DFT results

With r2SCAN, we obtain for Si replacing C near the SiO2/4H-SiC interfaces on both polar faces (model 3) (in 4H-SiC, 0.7 Å from Si-face SiO2/4H-SiC(0001) interface 1, site coordinated by 4 Si) (remark: one site in one model; shallow levels aren't counted) a charge state stable throughout the bandgap of 4H-SiC of 0.00 e.